DFT results

Compound; Symmetry; Case; Method; Result
Y2SnN; P63/mmc; 119Sn Mössbauer spectrum; DFT (r2SCAN); "δ(Sn) relative to CaSnO3 or SnO2 2.19 mm/s; Mössbauer quadrupole splitting of tin 2.95 mm/s; Vzz at the Sn nucleus -35.5 ×10²¹ V/m²; η of the EFG at Sn 0.00"
Au5Sn2Ge2; #12; 119Sn Mössbauer spectroscopy; DFT (r2SCAN); "δ(Sn) relative to CaSnO3 or SnO2 2.52 mm/s; Mössbauer quadrupole splitting of tin 0.55 mm/s; Vzz at the Sn nucleus -5.88 ×10²¹ V/m²; η of the EFG at Sn 0.92"
La2Ir4Ga3Sn; #115; 119Sn Mössbauer spectroscopy; DFT (r2SCAN); "δ(Sn) relative to CaSnO3 or SnO2 1.60 mm/s; Mössbauer quadrupole splitting of tin 0.47 mm/s; Vzz at the Sn nucleus -5.63 ×10²¹ V/m²; η of the EFG at Sn 0.00"
La5Ga2Sn; #140; 119Sn Mössbauer spectroscopy; DFT (r2SCAN); "δ(Sn) relative to CaSnO3 or SnO2 1.80 mm/s; Mössbauer quadrupole splitting of tin 0.28 mm/s; Vzz at the Sn nucleus -3.42 ×10²¹ V/m²; η of the EFG at Sn 0.00"
α-stannous sulfide; -; 119Sn Mössbauer spectroscopy; r2SCAN+rVV10; "δ(Sn) relative to CaSnO3 or SnO2 3.32 mm/s; Mössbauer quadrupole splitting of tin 1.02 mm/s; Vzz at the Sn nucleus -12.1 ×10²¹ V/m²; η of the EFG at Sn 0.32"
AgSn4Se5; #87; 119Sn Mössbauer spectroscopy; r2SCAN+rVV10; "δ(Sn) relative to CaSnO3 or SnO2 3.42 mm/s; Mössbauer quadrupole splitting of tin -0.10 mm/s; Vzz at the Sn nucleus 1.20 ×10²¹ V/m²; η of the EFG at Sn 0.07"
SrAg2SnSe2S2; #5; 119Sn Mössbauer spectroscopy; r2SCAN+rVV10; "δ(Sn) relative to CaSnO3 or SnO2 1.48 mm/s; Mössbauer quadrupole splitting of tin 0.16 mm/s; Vzz at the Sn nucleus -1.86 ×10²¹ V/m²; η of the EFG at Sn 0.18"
KCaSnCl5; C2/c; 119Sn Mössbauer spectrum; r2SCAN+rVV10; "δ(Sn) relative to CaSnO3 or SnO2 4.05 mm/s; Mössbauer quadrupole splitting of tin 0.63 mm/s; Vzz at the Sn nucleus -6.84 ×10²¹ V/m²; η of the EFG at Sn 0.87"
Rh4Zn2GaSn; #123; 119Sn Mössbauer spectroscopy; DFT (r2SCAN); "δ(Sn) relative to CaSnO3 or SnO2 1.22 mm/s; Mössbauer quadrupole splitting of tin -0.05 mm/s; Vzz at the Sn nucleus 0.58 ×10²¹ V/m²; η of the EFG at Sn 0.00"
LaNiIrSnP; #129; 119Sn Mössbauer spectroscopy; DFT (r2SCAN); "δ(Sn) relative to CaSnO3 or SnO2 1.59 mm/s; Mössbauer quadrupole splitting of tin 0.18 mm/s; Vzz at the Sn nucleus -2.13 ×10²¹ V/m²; η of the EFG at Sn 0.00"
ordered YSn0.5Si0.5; #38; 119Sn Mössbauer spectroscopy; DFT (r2SCAN); "δ(Sn) relative to CaSnO3 or SnO2 1.81 mm/s; Mössbauer quadrupole splitting of tin 1.21 mm/s; Vzz at the Sn nucleus -14.3 ×10²¹ V/m²; η of the EFG at Sn 0.35"
SnGe2Se3; P21/m; 119Sn Mössbauer spectrum; r2SCAN+rVV10; "δ(Sn) relative to CaSnO3 or SnO2 2.93 mm/s; Mössbauer quadrupole splitting of tin 1.17 mm/s; Vzz at the Sn nucleus -13.1 ×10²¹ V/m²; η of the EFG at Sn 0.71"
PbSnS2; #26; 119Sn Mössbauer spectroscopy; r2SCAN+rVV10; "δ(Sn) relative to CaSnO3 or SnO2 3.11 mm/s; Mössbauer quadrupole splitting of tin 1.33 mm/s; Vzz at the Sn nucleus -16.0 ×10²¹ V/m²; η of the EFG at Sn 0.18"
UIrSn; #189; 119Sn Mössbauer spectroscopy; DFT (r2SCAN); δ(Sn) relative to CaSnO3 or SnO2 1.64 mm/s
CaSn(PO4)2; #15; 119Sn Mössbauer spectroscopy; DFT (r2SCAN); "δ(Sn) relative to CaSnO3 or SnO2 -0.14 mm/s; Mössbauer quadrupole splitting of tin 0.63 mm/s; Vzz at the Sn nucleus -7.17 ×10²¹ V/m²; η of the EFG at Sn 0.57"
Sr2GaSnN; #11; 119Sn Mössbauer spectroscopy; r2SCAN+rVV10; "δ(Sn) relative to CaSnO3 or SnO2 1.90 mm/s; Mössbauer quadrupole splitting of tin -0.54 mm/s; Vzz at the Sn nucleus 6.45 ×10²¹ V/m²; η of the EFG at Sn 0.18"
Cs3Cd2SnCl9; #164; 119Sn Mössbauer spectroscopy; r2SCAN+rVV10; "δ(Sn) relative to CaSnO3 or SnO2 4.26 mm/s; Mössbauer quadrupole splitting of tin -0.01 mm/s; Vzz at the Sn nucleus 0.125 ×10²¹ V/m²; η of the EFG at Sn 0.00"
Ir2HfSn; #194; 119Sn Mössbauer spectroscopy; DFT (r2SCAN); "δ(Sn) relative to CaSnO3 or SnO2 1.35 mm/s; Mössbauer quadrupole splitting of tin -1.21 mm/s; Vzz at the Sn nucleus 14.5 ×10²¹ V/m²; η of the EFG at Sn 0.00"
Rh4Zn2AlSn; #123; 119Sn Mössbauer spectroscopy; DFT (r2SCAN); "δ(Sn) relative to CaSnO3 or SnO2 1.24 mm/s; Mössbauer quadrupole splitting of tin -0.06 mm/s; Vzz at the Sn nucleus 0.75 ×10²¹ V/m²; η of the EFG at Sn 0.00"
BaSnSb; P4/nmm; 119Sn Mössbauer spectrum; r2SCAN+rVV10; "δ(Sn) relative to CaSnO3 or SnO2 2.58 mm/s; Mössbauer quadrupole splitting of tin 1.87 mm/s; Vzz at the Sn nucleus -22.5 ×10²¹ V/m²; η of the EFG at Sn 0.00"
BiSn2Cl7; #15; 119Sn Mössbauer spectroscopy; r2SCAN+rVV10; "δ(Sn) relative to CaSnO3 or SnO2 3.76 mm/s; Mössbauer quadrupole splitting of tin 1.52 mm/s; Vzz at the Sn nucleus -18.1 ×10²¹ V/m²; η of the EFG at Sn 0.29"
CaLa2CoSn; #123; 119Sn Mössbauer spectroscopy; DFT (r2SCAN); "δ(Sn) relative to CaSnO3 or SnO2 1.85 mm/s; Mössbauer quadrupole splitting of tin -0.16 mm/s; Vzz at the Sn nucleus 1.95 ×10²¹ V/m²; η of the EFG at Sn 0.00"
LiPd2Sn; Fm-3m; 119Sn Mössbauer spectrum; DFT (r2SCAN); "δ(Sn) relative to CaSnO3 or SnO2 1.46 mm/s; Mössbauer quadrupole splitting of tin 0.00 mm/s"
Tb3CuSnS7; #173; 119Sn Mössbauer spectroscopy; DFT (r2SCAN); "δ(Sn) relative to CaSnO3 or SnO2 1.37 mm/s; Mössbauer quadrupole splitting of tin 0.26 mm/s; Vzz at the Sn nucleus -3.14 ×10²¹ V/m²; η of the EFG at Sn 0.00"